Calculations on Ni substituting for Si at the Σ5 (210)[001] symmetric tilt grain boundary in fluorite NiSi2 (most stable site, one antisite atom per 1.30 nm²) with r2SCAN meta-GGA yield a shortest Ni-Si interatomic distance around the antisite of 2.34 Å, a nearest-neighbour Ni-Ni distance of the antisite atom of 2.47 Å, a q_Bader(Ni antisite) of -0.24 e and a Voronoi-partitioned volume per atom for the Ni antisite atom of 13.3 Å3.